compound; system; method; remark; result
amorphous SiO2 surface with 4.1 OH groups per nm²; "band of the Si-O stretch of OH bonded to Si (mixed with the motion of the slab's own bonds; bend of OH bonded to Si; 6 modes per cell) at the reacting site before the step O-H* + O-MoCl4* → (O)2MoCl3* + HCl (earlier: MoCl5 binds at O-H and loses Cl as HCl), cell covering 1.5 square nanometres"; r²SCAN+rVV10; one small patch, and a learned potential made the glass; "mean internuclear distance r of the bonds taking part in the stretch 1.615 Å; Cartesian IFC between the bonded atoms in the bond direction 28.6 eV/Å²; relative weight of the specified vibration in the band 44 %"
2×1-reconstructed (100) face of silicon with each row consisting of identically oriented OH–Si–Si–H dimers; "band of the N-C stretch of CH3 bonded to N (mixed with the N-C stretch of CH2 bonded to C and N; skeletal bend at Hf bonded to three N and O; the higher in wavenumber of 2 such; 2 modes per cell) at the reacting site after the step O-H* + Hf(NEtMe)4 → O-Hf(NEtMe)3* + HNEtMe, cell covering 1.2 square nanometres"; rev-vdW-DF2; the product may have lower forms; mean internuclear distance r of the bonds taking part in the stretch 1.456 Å